DFT results

formula; symmetry; system; functional; remark; result
Co5IrTaTi; Pmm2, orthorhombic; -; LDA; -; density of states within about 0.2 eV of the Fermi level 1.067 states/eV per atom
Ca2PbBiO6; R3; -1.5% biaxial strain in the (10-10) plane; PBEsol; -; "density of states within about 0.2 eV of the Fermi level 0.218 states/eV per atom; energy relative to the unstrained cell 3.759 meV/atom; mean in-plane stress, positive in tension -2.533 GPa"
Hg8Pt; I4/mmm, tetragonal; -; LDA; -; density of states within about 0.2 eV of the Fermi level 0.452 states/eV per atom
Ag2GeO3; Imm2, orthorhombic; -; PBEsol; -; density of states within about 0.2 eV of the Fermi level 0.070 states/eV per atom
HfCoSn; P-62m; -; r²SCAN; doubtful: the average over energy may be far from the value at the Fermi level itself, and can even change the other way; density of states within about 0.2 eV of the Fermi level 0.286 states/eV per atom
CaSi2Zn2; I4/mmm, tetragonal; on the lattice of CaAu2Si2; PBEsol; -; density of states within about 0.2 eV of the Fermi level 0.178 states/eV per atom
C4GeSi5; Imm2, orthorhombic; -1% uniaxial strain along [100]; r²SCAN; -; "density of states within about 0.2 eV of the Fermi level 0.080 states/eV per atom; energy relative to the unstrained cell 1.061 meV/atom; uniaxial stress, positive in tension -2.566 GPa"
IrCo2GeSi2; Amm2; -; r²SCAN; -; "density of states within about 0.2 eV of the Fermi level 0.274 states/eV per atom; spin polarisation near the Fermi level 46.27 %; largest spin moment on one atom 1.242 μB"
Sn3Te4; R-3m; on the lattice of Pt3Te4; rVV10; -; density of states within about 0.2 eV of the Fermi level 0.387 states/eV per atom
AgFeSc2; P4/mmm, tetragonal; -; r²SCAN; -; "density of states within about 0.2 eV of the Fermi level 0.462 states/eV per atom; mean Fermi velocity 5.002 10⁵ m/s"
Cu3Pd3Sn2; Pmmm, orthorhombic; -; PBEsol; -; "density of states within about 0.2 eV of the Fermi level 0.423 states/eV per atom; shear modulus (Hill average) 38.64 GPa; Young's modulus (Hill average) 107.2 GPa; Poisson's ratio (Hill average) 0.387; longitudinal speed of sound in a polycrystal 4.466 km/s; transverse speed of sound in a polycrystal 1.917 km/s"
CSi4Sn3; Pmm2, orthorhombic; -2% biaxial strain in the (001) plane; r²SCAN; -; "density of states within about 0.2 eV of the Fermi level 0.125 states/eV per atom; energy relative to the unstrained cell 7.300 meV/atom; mean in-plane stress, positive in tension -2.715 GPa"
Te4Zr5; I4/m, tetragonal; +2% uniaxial strain along [100]; PBEsol; -; "density of states within about 0.2 eV of the Fermi level 0.615 states/eV per atom; energy relative to the unstrained cell 2.377 meV/atom; uniaxial stress, positive in tension 1.527 GPa"
NbMo8; I4/mmm; -1% biaxial strain in the (001) plane; r²SCAN; -; "density of states within about 0.2 eV of the Fermi level 0.523 states/eV per atom; energy relative to the unstrained cell 5.302 meV/atom; mean in-plane stress, positive in tension -5.470 GPa"
MoNb2V3; R-3m, rhombohedral; -3% biaxial strain in the (0001) plane; LDA (VWN); doubtful: the average over energy may be far from the value at the Fermi level itself, and can even change the other way; density of states within about 0.2 eV of the Fermi level 0.751 states/eV per atom
Mg2RuCu; P4/mmm; +3% biaxial strain in the (110) plane; HISS; -; "density of states within about 0.2 eV of the Fermi level 0.310 states/eV per atom; mean Fermi velocity 5.879 10⁵ m/s; energy relative to the unstrained cell 15.11 meV/atom; mean in-plane stress, positive in tension 5.274 GPa"
HfZr2O; C2; at 3 GPa; PBEsol; -; density of states within about 0.2 eV of the Fermi level 0.638 states/eV per atom
Ta8V; I4/mmm, tetragonal; on the lattice of VMo8; HSE03; -; density of states within about 0.2 eV of the Fermi level 1.004 states/eV per atom
CoFe3Mn3Pt; P4mm, tetragonal; +0.75% biaxial strain in the (001) plane; PBEsol; doubtful; "density of states within about 0.2 eV of the Fermi level 1.196 states/eV per atom; spin polarisation near the Fermi level 4.06 %; largest spin moment on one atom 1.926 μB; energy relative to the unstrained cell 1.218 meV/atom; mean in-plane stress, positive in tension 2.492 GPa"
CoNi3Ge2Si2; Pm; -; rSCAN; -; density of states within about 0.2 eV of the Fermi level 0.289 states/eV per atom
Cr8Ir; I4/mmm, tetragonal; -; rSCAN; -; density of states within about 0.2 eV of the Fermi level 0.930 states/eV per atom
orthorhombic IrSi; -; +0.5% biaxial strain in the (001) plane; TM; -; "density of states within about 0.2 eV of the Fermi level 0.413 states/eV per atom; energy relative to the unstrained cell 0.696 meV/atom; mean in-plane stress, positive in tension 1.758 GPa"
NbPt3; Pm-3m, cubic; on the lattice of NbIr3; r²SCAN; -; "density of states within about 0.2 eV of the Fermi level 1.205 states/eV per atom; mean Fermi velocity 2.794 10⁵ m/s; shear modulus (Hill average) 102.8 GPa; Young's modulus (Hill average) 281.0 GPa; elastic constant C11 466.0 GPa; elastic constant C12 296.4 GPa"
CdInSb; R3m, rhombohedral; -; PBEsol; -; density of states within about 0.2 eV of the Fermi level 0.442 states/eV per atom